Calculated properties

We ran r²SCAN+rVV10 on CoSCl in Pmmn and found that its m*_DOS,h is 2.1 m_0, its N_v at 300 K is 7.5e+19 per cm³ and its ΔE(VB1–VB2) is 0.17 eV. When orthorhombic Ag₂CuGeS₄ in Pmn2₁, no. 31 is calculated with r2SCAN, the E_form is -0.3 eV atom⁻¹.